formula  system  theory  lowest optical-branch frequency at the BZ center (negative for an imaginary mode) [cm^-1]
cubic ScN  +3% equibiaxial strain in (111), other strain components zero  PBE  216.4